Within HSE06, a complex of an In dopant on a Hf site and a Zr dopant on a Hf site in m-hafnium dioxide (charge 0, spin 1/2, about C1 symmetry, nucleus: Hf with 7 O at 2.05 to 2.24 Å, 2.11 Å from the atom with the most spin) (remark: the isotropic part lacks core polarization) is found to have an isotropic ¹⁷⁷Hf hyperfine coupling a of -15.9 MHz and an axial ¹⁷⁷Hf hyperfine coupling b (A∥ = a + 2b) of -0.65 MHz.